r2SCAN meta-GGA predicts that TlCrPuO6 [P-31c] has a site moments (Cr) of 2.14 μB, a site moments (Pu) of 2.40 μB and a site moments (O) of -0.08 μB.